Calculated properties

DFT (r2SCAN) gives Pt3GeSi2 in P21/m a number of electrons in occupied 3p states per Si atom of 2.7 and an occupied Si 3p band centre relative to EF of -4.93 eV.

DFT (r2SCAN) predicts that Y2Pt8Sb in Amm2, No. 38 has an optical absorption per unit volume of a small spherical particle in water between 400 and 700 nm of 17 μm²/μm³ and an optical absorption per unit volume of a small spherical particle in water between 700 and 1350 nm of 4.0 μm²/μm³.

hybrid DFT (HSE06) predicts that AcCoH6 in R-3m, No. 166 has a calculated bandgap energy of 3.6 eV.

DFT (r2SCAN) gives Rb2OsF6 in P-3m1, No. 164 a calculated bandgap energy of 0.8 eV.

DFT (r2SCAN) predicts that HoCuIn in P-62m has a reflectance dip wavelength of 410 nm and a reflectance at the dip minimum of 45 %.

r2SCAN+rVV10 gives ScInS3 in P2_1/m, No. 11 a me* at 4° from the (100) plane normal of 0.64 m0, an electron effective mass along [010] of 1.0 m0 and a me* at 4° from c of 3.2 m0.

r2SCAN+rVV10 shifted to the HSE06 gap gives K2NbBr4Cl2 in C2/m, No. 12 a refractive index at 589 nm in a direction 35° from the b axis of 1.99, a RI at 589 nm (vibration direction 24° from a) of 2.00 and a refractive index n for 589 nm light polarised at 39° to the c axis of 2.02.

r2SCAN+rVV10 predicts that KYCuS3 in P21/m has a spectral width of the hyperbolic regime of 0.16 eV and a ⟨ε2^inter⟩ (800–2500 nm) of 2.6.

DFT (r2SCAN) gives Y5Ni2Cu in I4/mcm an yttrium 4d density of states at the Fermi energy per eV per yttrium atom of 1.27, a nickel 3d density of states at the Fermi energy per eV per nickel atom of 0.38 and a copper 3d density of states at the Fermi energy per eV per copper atom of 0.12.

DFT (r2SCAN) predicts that YMgGa3 in Cmcm, No. 63 has a formation energy from the elements of -0.5 eV per atom.

DFT (r2SCAN) predicts that Pd5BiTe in P4/mmm, No. 123 has a mean atomic volume of 18 Å3/atom.

DFT (r2SCAN) predicts that RuPt3 in P4/nmm, No. 129 has a calculated bandgap energy of 0.0 eV.

DFT (r2SCAN) predicts that Ta5Ru6In in P2/m, No. 10 has a ⟨ε2^inter⟩ (800–2500 nm) of 34.

DFT (r2SCAN) gives K2Zn3SiAs4 in C222 a mean atomic volume of 23 Å3/atom.

DFT (r2SCAN) gives NaCr2PaO8 in I-4m2, No. 119 an effective electron mass in the c direction of 1.1 m0.

DFT (r2SCAN) gives Sr2Pt3Al9 in Cmcm, No. 63 a number of electrons in occupied 5d states per Pt atom of 9.0, an occupied Pt 5d band centre relative to EF of -4.40 eV, a number of electrons in occupied 3p states per Al atom of 2.3 and an occupied Al 3p band centre relative to EF of -3.54 eV.

DFT (r2SCAN) predicts that La12RhIr6 in R-3 has a product of resistivity and electron mean free path along the least favourable axis of 39.9 ×10⁻¹⁶ Ω m².

DFT (r2SCAN) predicts that TiWMn2 in P4/mmm, No. 123 has a ħω_p (intraband, unscreened) of 4.13 eV, a lowest bare plasma energy over all polarisations of 3.83 eV, a lowest volume plasmon energy Ep of 17.00 eV, an αs (opaque sample) of 41 %, a VLT (10 nm film) of 9 % and a spectral width of the hyperbolic regime of 0.00 eV.

r2SCAN shifted to the HSE06 gap+SOC gives Na3NpO4(OH)2 in Fdd2, No. 43 a RI at 589 nm (along a) of 1.74, a refractive index nb at 589 nm of 1.80 and an index of refraction for c-polarized light (589 nm) of 1.86.

DFT (r2SCAN) predicts that K3Nb3O6(BO3)2 in P31m has a r2SCAN-calculated gap in the absence of spin-orbit effects of 2.93 eV.

hybrid DFT (HSE06) predicts that C5H8N2O2 in Pnma, No. 62 has a calculated direct gap Eg^dir of 3.82 eV and a calculated E_gap with SO coupling of 3.79 eV.

DFT (r2SCAN) predicts that BaPdZnSi2 in I-4m2, No. 119 has a number of electrons in occupied 5p states per Ba atom of 6.0, an occupied Ba 5p band centre relative to EF of -12.97 eV, a number of electrons in occupied 4d states per Pd atom of 9.4, an occupied Pd 4d band centre relative to EF of -3.22 eV, a number of electrons in occupied 3d states per Zn atom of 10 and an occupied Zn 3d band centre relative to EF of -7.48 eV.

DFT (r2SCAN) gives ZrMn6GaSn5 in P-6m2 (remark: metallic, and in good metals electrons carry most of the heat) a Pugh's ratio B/G of 1.27, a longitudinal speed of sound of 4.34 km s⁻¹, a shear-wave speed cs of 2.69 km s⁻¹, a Debye sound velocity vD of 2.96 km s⁻¹, a Debye temperature θD of 336 K and a glass limit of κ_lat of 0.78 W/(m·K).

hybrid DFT (HSE06) predicts that CuGePS in R3m, No. 160 has a calculated bandgap energy of 0.6 eV.

DFT (r2SCAN) predicts that HfTaSi2As2 in P4mm, No. 99 has an electric field gradient Vzz at Hf of -1.16 ×10²¹ V/m², an electric field gradient asymmetry η at the hafnium nucleus of 0.00, a magnitude of CQ(Hf) of 94.4 MHz, a max. NQR freq. (Hf) of 20.2 MHz, an electric field gradient Vzz at Ta of -12.6 ×10²¹ V/m² and an electric field gradient asymmetry η at the tantalum nucleus of 0.00.

DFT (r2SCAN) predicts that NbSb2 in I4/mcm, No. 140 has an optical absorption per unit volume of a small spherical particle in water between 400 and 700 nm of 8.8 μm²/μm³ and an optical absorption per unit volume of a small spherical particle in water between 700 and 1350 nm of 5.7 μm²/μm³.

DFT (r2SCAN) gives ScHf2Ru3 in P-3m1 a L* of 75, a CIELAB a* of 2, a CIELAB b* of 5 and a chroma (C*ab) of 5.

DFT (r2SCAN) predicts that YCu4P3 in P4/nmm, No. 129 has a ⟨ε2^inter⟩ (800–2500 nm) of 11.

DFT (r2SCAN) predicts that Au2SbSe in Cm has a real part of the dielectric constant at a wavelength of 633 nm of 9.0 and an imaginary part of the dielectric constant at a wavelength of 633 nm of 13.

r2SCAN+rVV10 predicts that PtS2 in P21/c has a m*e (∥ layers) of 0.56 m0, a me* (DOS) of 2.0 m0, an effective DOS Nc (T = 300 K) of 7.2e+19 cm⁻³, an energy separation to the next conduction band of 0.00 eV, a hole effective mass mp* of 0.66 m0 and a hole effective mass parallel to the layers of 0.53 m0.

DFT (r2SCAN) predicts that Hf2Al3Si2 in C2/m has a calculated E_gap with SO coupling of 0.00 eV.

r2SCAN+rVV10 predicts that C16H18ClNO2S in P-1, No. 2 has a minimum H–N interatomic distance of 1.01 Å, a minimum C–H interatomic distance of 1.08 Å, a minimum C–O interatomic distance of 1.23 Å, a smallest carbon–carbon separation d_min of 1.34 Å, a minimum O–S interatomic distance of 1.50 Å and a minimum C–Cl interatomic distance of 1.83 Å.